We ran r²SCAN ΔSCF on r²SCAN+rVV10 geometries on a surface Zn atom (bonded to 3 O, and to N of the adsorbate; 1.1 Å below the adsorbate-free surface's top heavy atom) beside the adsorbed product of the step O-H* + Ga(NMe2)3 → O-Ga(NMe2)2* + HNMe2 on hydroxyl-terminated wurtzite ZnO(0001) with bridging OH at a surface density of 5.6 nm⁻² (adsorbed at a surface density of 0.92 × 10¹⁴ per cm²) (remark: its lab check passed, but had no case like this; the slab has an unscreened polarization field; the slab's own field lowers the top's lines by roughly 0.2 eV against the substrate's; the product may have lower forms; less sure, as electrons probably drifted into a level that the hole pulls down) and found that its XPS chemical shift of Zn 2p3/2 from the substrate component is 0.24 eV.